First-principles data

## c-In$_2$O$_3$, Ga$_{\mathrm{In}}$–V$_{\mathrm{In}}$ center, ground-state configuration in each charge state
r²SCAN results
remark: not checked against measurements
(0/1-) charge transition level above the VBM: 1.39 eV
pressure coefficient of the (0/-1) transition level relative to the valence band maximum: -13 meV/GPa
pressure coefficient of the depth of the (0/-1) charge transition level below the conduction band edge: 47 meV/GPa

## interstitial H near the interface of non-crystalline SiO$_2$ on β-Ga$_2$O$_3$(-201), within amorphous SiO$_2$, 1.6 Å off interface 2, attached to 1 O in charge state q = +1, to 1 Ga in charge state q = -1
TASK results
remark: one site in one model; its depth differs with its charge; the same calculation in HSE06 missed its lab check
defect transition energy (+1/-1) measured upward from the top of the β-Ga$_2$O$_3$ valence band: 3.33 eV

## first saddle point on the reaction path for Zr–O bond rupture by H$_3$PO$_4$ in water-solvated ZrF$_3$-OZr(OH)$_3$ (cluster model for ZrO$_2$), 3 further explicit waters, etchant at 1 mol/L, a path on which the metal first binds the new group; at this point: Zr-O forms
ωB97M-V/SMD//B3LYP-D4 results
Wiberg bond index of the forming Zr–O bond: 0.06

## CH$_2$OH adsorbed on Mo(321) with a precoverage of 2.7 CH$_2$CHCH$_2$ nm⁻², surface cell area 1.11 nm²
rev-vdW-DF2 results
net adsorbate charge (Bader partitioning of the electron density): -0.49 e
work function change upon adsorption, ΔΦ: -0.09 eV
highest harmonic vibrational frequency of the adsorbate: 3575 cm⁻¹

## the reaction SiH2I2* → SiH2I* + I* on Si-terminated CoSi2(111) precovered with 3.4 acac per nm², 1.49 nm² cell, acac: acetylacetonate
harmonic transition-state theory on r2SCAN+rVV10//rev-vdW-DF2 results
remark: the same calculation in rev-vdW-DF2 missed its lab check on clean surfaces' barriers; the surface itself rearranges; the layer rearranges into a lower form than its reference; the layer has a lower arrangement that the search missed; counts from the reactant's rearranged layer; the top may be too high, as its layer is in a higher form than the reactant's; the barrier may be too low, as DFT didn't follow the whole path; a lower path may have been missed
base-10 logarithm of the forward reaction rate constant in s⁻¹ at 200 °C: -1.8
base-10 logarithm of the forward reaction rate constant in s⁻¹ at 300 °C: 0.6
base-10 logarithm of the forward reaction rate constant in s⁻¹ at 400 °C: 2.2

## surface reaction CCHCC_ads → CCCC_ads + H_ads on RuAl(110), Al/Ru termination
RPBE//rev-vdW-DF2 results
activation energy (E$_a$) relative to the adsorbed reactant state: 1.23 eV

## the gas-phase silylation WO2Cl2 + SiH2Cl2 → WO2(SiHCl2)Cl + HCl
PW6B95-D3(BJ)//ωB97X-D3(BJ) results
remark: not checked against measurements
enthalpy change of the reaction at 298 K: 118.3 kJ mol⁻¹

## Ga at the Σ5 (310)[001] symmetric tilt grain boundary in fcc Al, one solute atom per 1.01 nm²
PBEsol results
remark: only its sign in r2SCAN was checked against measurements
Rice-Wang change in work of separation per solute atom, solute left in its as-cleaved position (negative if embrittling): -0.26 eV

## α-cristobalite SiO$_2$(101) surface with 4.9 single silanol groups per nm², band of the Hf-O stretch of OH bonded to Hf (mixed with the motion of the slab's own bonds; Hf-O stretch of O bonded to Hf and Si; 2 modes per cell) at the reacting site after the step O-HfI3* + H2O → O-HfI2(OH)* + HI (earlier: HfI4 binds at O-H and loses I as HI), cell area 1.6 nm²
PBEsol results
remark: not checked against measurements; the product may have lower forms; less sure, as it couples to atoms that were held
out-of-plane IR intensity per cell: 5.0 km/mol

## alpha-Al$_2$O$_3$ in R-3c, C$_{\mathrm{O}}$–Zn$_{\mathrm{Al}}$ center, charge +2, C1 symmetry, local vibrational mode: the highest of 2
PBEsol at r2SCAN's lattice results
remark: its lab check passed, but had no case like this
wave number within the harmonic approximation: 1016 cm⁻¹

## cubic BAs, point defect Ti$_{\mathrm{B}}$, q = -1, 2 unpaired spins, Ti relaxed into an interstitial-vacancy-like geometry
HSE06 results
remark: from a small supercell, whose images affect the defect strongly
titanium–arsenic separation for the 7th closest As in the combined coordination environment of Ti and its unrelaxed site: 3.90 Å
Ti–As stretching force constant for the 7th nearest As among the neighbors of Ti and of its initial site: 0.4 eV/Å²

## bare β-Ga2O3(010), surface Ga atom (bonded to 3 O, and to Cl of the adsorbate; 0.1 Å above the adsorbate-free surface's top heavy atom; Ga-O 1.77 to 1.91 Å, Ga-adsorbate Cl 2.30 Å; one of 2 alike) beside reacted ZrCl4 (split into Cl3Zr (on Ga and O) and Cl (on Ga)), coverage 0.73 per nm²
r2SCAN on r2SCAN+rVV10 geometries results
remark: the surface is metastable, as it has a lower form; other products may be lower
atoms-in-molecules (AIM) charge on Ga in the ground state: 1.84 e
Ga Bader charge (core-hole state, incl. hole charge): 2.19 e

## diffusion of the pair of substitutional C and a vacancy on Si sites along the (114)[1-10] symmetric tilt grain boundary in C11b WSi2
RPBE results
remark: not checked against measurements
point-defect segregation energy from bulk WSi$_2$ (negative if exothermic): -2.97 eV

## single Bi atom on free-standing monolayer 1H-MoSe$_2$ with one Se of the top layer substituted by O
RPBE on r2SCAN+rVV10 geometries results
remark: not checked against measurements; assumes that the spin changes freely
crossing barrier from the upper face to the lower face, with the landed adatom as initial state: 5.40 eV
bottom-to-top penetration barrier (E$_b$) from the as-landed adsorbed state: 5.42 eV

## clean Si(111)-(2×2) adatom surface, band of the Si-H stretch of SiH bonded to three Si (mixed with the antisymmetric Ge-H stretch of GeH3 bonded to Si; one mode per cell) at the reacting site after the step GeH4(g) → GeH3* + H* (at an adatom and the nearest rest atom (bare Si and bare Si)), cell area 1.5 nm²
PBEsol results
remark: the product may have lower forms
mean bond distance of the stretching bonds: 1.508 Å

## a-In-Zn-O (cation ratio In:Zn = 2:1), O atom (of a hydroxyl; neighbours In at 2.25 Å (which has 5 O), In at 2.29 Å (6 O), In at 2.32 Å (6 O); H at 0.971 Å; 0.97 Å from the defect) at interstitial H (charge +1; as a hydroxyl; nearest metals Zn at 2.4 Å, In at 2.6 Å, Zn at 2.8 Å, In at 2.9 Å and In at 2.9 Å)
r2SCAN ΔSCF results
remark: a learned potential made the glass; without the cell's charged background, about 0.2 eV higher per unit of positive charge
O 1s core-level shift (CLS) from the mean O binding energy in the pristine film: 1.50 eV